Calculated properties

| Formula | Symmetry | System | Functional | Result |
|---|---|---|---|---|
| Sc6Cu4AlIn | I4/mmm | - | r2SCAN+SOC | ΔH_mix relative to Sc3Cu2Al (P4/mmm) and Sc3Cu2In (P4/mmm) 6.153 meV atom⁻¹ |
| AgCsAsCl6 | C2 | -0.5% uniaxial deformation along [001] | r2SCAN | calculated E_gap 0.00 eV |
| tin sulfide (SnS2) | R-3m | - | rVV10 | volume 23.6 Å³/atom |
| Hg2CdS2Se | Cmc21 | - | PET-OMAD-S (machine-learned potential) | incompressibility 56 GPa |
| lithium iridium sulfide (LiIrS2) | P-3m1 | - | HSE06 | calculated min. direct gap 2.414 eV; hole conductivity effective mass (directional harmonic mean) 0.810 m_e |
| Cs2Fe4Se3S | Amm2 | - | PBEsol | frequency of the lowest Γ-point optical mode (negative values denote imaginary frequencies) 64.91 cm^-1 |
| Mg2Cd5Se7 | R3m | - | PBEsol | calculated E_gap 0.85 eV |
| K2AsBr5 | C2 | - | HSEsol | calculated E_gap 2.83 eV |